Calculated properties

* ferroelectric orthorhombic (Pca2_1) ZrO2 with 3.12% uncompensated oxygen vacancies (per O site), (111) film strained -2% biaxially, Zr32O62 model cell, polarization reversed uniformly by way of the tetragonal structure: r2SCAN+rVV10 (remark: this method missed its lab check; real films switch at far lower fields) ideal coercive field from the steepest point of the switching energy profile, forward 9.0 MV/cm, backward intrinsic coercive field (maximum-slope estimate from the switching path) 10.1 MV/cm
* H2O adsorbed on Rh(111) precovered with 3.0 CH2CHCH2 per nm², 1.01 nm² cell: r2SCAN+rVV10//rev-vdW-DF2 (remark: the same calculation in rev-vdW-DF2 missed its lab check on clean surfaces; the slab's lower magnetic state isn't used; it binds differently on the clean surface) change in E_ads with respect to the pristine surface (positive = less strongly bound) 0.23 eV
* 3C-SiC (space group F-43m), Si monovacancy adjacent to a P dopant on a Si site, 3C polytype, charge 0, spin 3/2, about Cs symmetry, nucleus: Si with 4 C at 1.84 to 1.90 Å, 3.72 Å from the atom with the most spin, mean of 2 alike: HSE06 hybrid DFT (remark: the isotropic part lacks core polarization) weakest principal silicon-29 hyperfine coupling 9.25 MHz, intermediate-magnitude principal value of the ²⁹Si hyperfine tensor 9.55 MHz, ²⁹Si HF tensor principal value A_ii (largest in magnitude) 9.91 MHz
* cubic CdTe, O interstitial: HSE06 hybrid DFT (remark: a lower state may be missing; a further charge may be stable; a charge may not be stable; this method missed its lab check) highest stable charge state 0.00 e, minimum stable charge q_min -2 e
* bare rutile SnO2(110), etch step CF4(g) → CF3 (on 1 O) + F (on 1 Sn) (CF4 breaking its C-F bond), 1.29 nm² cell: rev-vdW-DF2//r2SCAN+rVV10 (remark: not checked against measurements; sensitive to the slab's thickness) ΔE‡ relative to the adsorbed reactants 1.79 eV, TS energy relative to isolated reactants 1.47 eV, reverse activation energy 3.17 eV, overall activation energy (maximum energy increase from any state to any subsequent state) 1.79 eV
* gaseous Cu(acac)(thf), name: (acetylacetonato)(tetrahydrofuran)copper: binary-encounter-Bethe (BEB) theory on G0W0 levels//ωB97X-D3(BJ) (remark: not checked against measurements) total electron impact ionisation cross-section at 8 eV 0.134 Å², total electron impact ionisation cross-section at 10 eV 0.898 Å², total electron impact ionisation cross-section at 12 eV 1.98 Å², total electron impact ionisation cross-section at 15 eV 4.82 Å², total electron impact ionisation cross-section at 20 eV 11.4 Å², total electron impact ionisation cross-section at 30 eV 21.6 Å²
* interstitial H in amorphous In-W-Zn oxide (In:W:Zn = 3:1:2), charge +1, as a hydroxyl whose O is bonded to In at 2.12 Å, In at 2.31 Å, In at 2.43 Å, with the next O 2.36 Å from H: r2SCAN meta-GGA (remark: a learned potential made the glass; this method's wavenumbers just missed their lab check) harmonic wavenumber of the O–H stretching mode 3620 1/cm, O–H bond length 0.972 Å, Bader charge of H 0.58 e
* Ga vacancy near the pseudomorphic Al0.25Ga0.75N/GaN(0001) interface, 6.1 Å into the Al0.25Ga0.75N from interface 2, the N face, (000-1), of GaN against Al0.25Ga0.75N, at a site bonded to 4 N, Fermi level at the VBM of GaN, against α-Ga: r2SCAN meta-GGA (remark: one site in one model; not checked against measurements) defect formation energy in charge state 0 7.44 eV, defect formation energy in charge state -1 8.30 eV, defect formation energy in charge state -2 9.52 eV, defect formation energy in charge state -3 11.12 eV
* the reaction CHCHCCCHCHC* → CCHCHCC* + C2H2* on Ir(100): rev-vdW-DF2 (remark: not checked against measurements) ΔE_r (each adsorbed species calculated separately) -0.05 eV
* initially bare Au(100), after adsorbing 5.9 Cl per nm², 1.34 nm² cell: RPBE//r2SCAN+rVV10 (remark: r2SCAN+rVV10 missed its lab check on level shifts) electron work function 6.02 eV, work function change relative to the unmodified surface 1.17 eV
* rock salt MgO, Bi dopant on a Mg site, q = +3, no scattering by free electrons or holes: PBEsol (partly with r2SCAN force constants) + T-matrix and Boltzmann transport (remark: the same calculation in r2SCAN missed its lab check on dopants that give free carriers; the defect's scattering is probably a little low) defect density required to reduce the lattice thermal conductivity by 10% at 300 K 1.2e+19 cm^-3, defect density required to reduce the lattice thermal conductivity by 50% at 300 K 1.6e+20 cm^-3
* bare amorphous Al2O3, ligand transfer O* + PCl3 → O-PCl2* + Cl*, which hands Cl to a top Al atom (originally bonded to 3 O), 1.11 nm² cell: HSE06-D3(BJ)//r2SCAN+rVV10 (remark: not checked against measurements; one patch of a glass that a learned potential made) ΔE_ads before reaction (negative if bound) -0.86 eV, reaction energy from the separated reactants to the product -2.40 eV, ΔE_rxn (separated reactants → product, most favourable site found) -2.68 eV
* gaseous ZrCl4(NCMe), name: (acetonitrile)tetrachlorozirconium: CCSD(T)//ωB97X-D3(BJ) (remark: not checked against measurements) ionisation energy (vertical) 10.85 eV, adiabatic IE 9.76 eV, vertical electron affinity EA_v 0.62 eV, VDE (rearranged anion) 3.27 eV
* reaction AlH3(N(CH3)3)* → AlH3* + N(CH3)3* on Al/Rh-terminated RhAl(110) precovered with 3.0 PF3 per nm², slab area 1.01 × 10⁻¹⁴ cm² per cell: r2SCAN+rVV10//rev-vdW-DF2 (remark: the same calculation in rev-vdW-DF2 missed its lab check on clean surfaces' barriers; no saddle, and the path may rise further) barrier along the proposed path, relative to the adsorbed reactant 1.41 eV, highest energy on the proposed pathway, relative to the vapor-phase reactant -2.07 eV
* amorphous Ru48W12C40, melt-quenched: GGA-PBEsol (remark: some light atoms bonded to each other; a learned potential made the glass) typical W–W nearest-neighbor distance 2.96 Å, characteristic distance from W to its nearest C neighbour 2.07 Å, characteristic distance from W to its nearest Ru neighbour 2.64 Å, typical C–C nearest-neighbor distance 2.76 Å, characteristic distance from C to its nearest Ru neighbour 2.01 Å, typical Ru–Ru nearest-neighbor distance 2.64 Å
* amorphous In-Ga-Zn oxide (In:Ga:Zn = 3:2:1), O atom (bonded to 2 In, 1 Ga and 1 Zn; 3.19 Å from the defect) at an O vacancy (charge 0; the missing O was bonded to 1 In, 2 Ga and 1 Zn; nearest metals Ga at 1.8 Å, In at 1.8 Å, Zn at 2.5 Å, Ga at 2.5 Å and Ga at 3.5 Å): HSE06 on r2SCAN geometries (remark: such values missed their lab check; a learned potential made the glass) electric quadrupole coupling constant C_Q of the O-17 nucleus 2.57 MHz